First-principles data

* MoO2Cl2 adsorbed on fluorinated bixbyite In2O3(111) with 10.1 F per nm², coverage 0.56 per nm², intact: r2SCAN+rVV10 (remark: one of several forms of this termination; at best metastable, as a reacted form is lower in r2SCAN+rVV10) shortest Cl-In bond length between adsorbate and surface 2.54 Å, shortest O-In bond length between adsorbate and surface 2.46 Å, shortest Mo-O bond length between adsorbate and surface 2.39 Å, shortest Mo-F bond length between adsorbate and surface 2.09 Å, largest adsorption-induced change in Mo-Cl bond length 0.260 Å, largest adsorption-induced change in Mo-O bond length 0.034 Å